crystal  symmetry  case  functional  result
Ta3C2As  #194  -  r2SCAN+D3(BJ)  density of states within about 0.4 eV of the Fermi energy 0.408 states/eV per atom
AgCu2Hf3  #35  -  v2-sregTM  density of states within about 0.4 eV of the Fermi energy 0.525 states/eV per atom
Cu2V2TiTa3  #25  -  r2SCAN+D3(BJ)  density of states within about 0.4 eV of the Fermi energy 0.933 states/eV per atom; spin polarization around the Fermi energy 12.46 %; largest atomic spin magnetic moment 0.688 Bohr magnetons; formation energy referenced to the P42/mmc phases of Ti2VCu and Ta2VCu -14.47 meV per atom
AuPtCa2P2  #38  -  r2SCAN-L  density of states within about 0.4 eV of the Fermi energy 0.311 states/eV per atom
MgYScPt2  F222  -  PBEsol  density of states within about 0.4 eV of the Fermi energy 0.670 states/eV per atom; highest Γ-point phonon frequency of the simulation cell 357.4 cm-1
HfTiSe4  Pmn21  on the lattice of HfTiS4  HSE06  density of states within about 0.4 eV of the Fermi energy 0.111 states/eV per atom
AuLi  #129  4/4 SL  PBEsol  density of states within about 0.4 eV of the Fermi energy 0.328 states/eV per atom
WMoNb2  #44  -  optB88-vdW  density of states within about 0.4 eV of the Fermi energy 0.695 states/eV per atom